DFT results

| Crystal | Space group | Method | Formation enthalpy [eV/atom] |
|---|---|---|---|
| DyHIBr | R3m | r²SCAN+rVV10 | -1.58 |
| La8RhIrPt2 | P2/m | r²SCAN | -0.73 |
| La₂ScRh₄Sb₃ | P4̄m2 | r²SCAN | -1.01 |
| CaMnPdAs2 | I-4m2 | r²SCAN | -0.78 |